Calculated properties

[r²SCAN molecular dynamics] m-HfO2(-111) surface, modified from bare by replacing O with 2 Cl (5.3 nm⁻²), recoil ejection of HfCl2 from the surface, 19.99 eV outward normal kick, whole HfCl2 moiety with shared ligands, anchored by 4 Hf-O and 2 Cl-Hf bonds, Hf 5.73 Å below the highest atom, 1.31 nm² cell, 0 K, 1 trajectory (remark: may be off, as the trajectory didn't conserve energy well): ΔE_pot at 131.86 fs = 10.91 eV, ΔE_pot at 165.13 fs = 12.48 eV, ΔE_pot at 204.48 fs = 13.76 eV, ΔE_pot at 243.48 fs = 13.79 eV, ΔE_pot at 282.48 fs = 13.35 eV, ΔE_pot at 321.48 fs = 13.97 eV
[r²SCAN+rVV10] amorphous SiO2 surface model (OH coverage = 4.1 nm⁻²), band of the bend of OH bonded to Si (the higher in wavenumber of 2 such; one mode per cell) at the reacting site after the step O-H* + Si(nPr)(OMe)3 → O-Si(OMe)3* + C3H8, computational cell 1.5 nm² in area (remark: not checked against measurements; one small patch, and a learned potential made the glass; the product may have lower forms): surface-normal component of the infrared intensity per cell = 28 km/mol